With PET-OMAD-S (machine-learned potential), we obtain for ordered Cd0.5Zn1.5PbO4 in R-3m a bulk modulus of 136 GPa.
Calculations on SrRh2SiAs in I4mm with PBEsol yield a bulk modulus of 97 GPa.
Calculations on Cd3Sn3S2Se4 in P-3m1 with PBEsol yield a bulk modulus of 66 GPa.
Calculations on Ca4PCl5 in C2/m with r2SCAN yield a bulk modulus of 25 GPa.
Calculations on K3InBr4 in I4/mmm with PBEsol yield a bulk modulus of 17 GPa.
With MACE-MPA-0+D3(BJ) (machine-learned potential), we obtain for ordered LiTlS0.5Te0.5Se in P1 a bulk modulus of 32 GPa.
With PBEsol, we obtain for La2CaNi2 in Cmmm a bulk modulus of 42 GPa.
With PET-OMAD-S (machine-learned potential), we obtain for TiVInC in P-3m1 a bulk modulus of 136 GPa.
Calculations on BeCuGaSe3 in Cm with SevenNet-0+D3(BJ) (machine-learned potential) yield a bulk modulus of 72 GPa.
Calculations on CaSc2Pt3 in P4/mmm with HSE12s yield a bulk modulus of 101 GPa.
Calculations on NaZn2AlTe4 in I-42m with optPBE-vdW yield a bulk modulus of 34 GPa.
Calculations on RbNaAg2Se2 in P-3m1 with PET-OMAD-S (machine-learned potential) yield a bulk modulus of 33 GPa.
With r2SCAN, we obtain for Ti4BN3 in Pm-3m a bulk modulus of 264 GPa.
With HSE06+D3(BJ), we obtain for AuAsTe in Cm a bulk modulus of 56 GPa.
Calculations on In3CrNi2O6 in C2/m with PBEsol yield a bulk modulus of 149 GPa.
Calculations on MgPtAs in F-43m with N12 yield a bulk modulus of 106 GPa.
Calculations on ordered Mg0.5Zn0.5Pt3 in Fm-3m with HSE06 yield a bulk modulus of 220 GPa.
With PET-OMat-S (machine-learned potential), we obtain for SnTaF6 in Fm-3m a bulk modulus of 45 GPa.
Calculations on MoNi3 in Pm-3n with HSE06 yield a bulk modulus of 252 GPa.
Calculations on SrMg2PAs in P3m1 with vdW-DF3-opt1 yield a bulk modulus of 55 GPa.
Calculations on BaGeF in R-3m with SevenNet-0 (machine-learned potential) yield a bulk modulus of 52 GPa.
With LDA, we obtain for HfAuGa in F-43m a bulk modulus of 149 GPa.
Calculations on InBi2AsTa4O16 in P1 with MACE-MPA-0 (machine-learned potential) yield a bulk modulus of 93 GPa.
Calculations on TiPtSTe3 in Pm with HSE06+D3(BJ) yield a bulk modulus of 47 GPa.